First-principles data

(101)-oriented α-cristobalite SiO2 with a single-silanol surface concentration of 4.9 × 10¹⁴ cm⁻², C atom (in C12H29HfO4; bonded to H, O and 2 C; C-O 1.43 Å, C-C 1.52 Å; one of 3 alike) of reacted Hf(OiPr)4 (turned into C12H29HfO4 (with H from the slab, on O)), θ = 0.61 nm⁻² / r²SCAN ΔSCF on r²SCAN+rVV10 geometries (remark: its lab check passed, but had no case like this; other products may be lower) / C 1s BE (vs. E_vac of the adsorbate-free surface, one-point calibration to experiment): 291.40 eV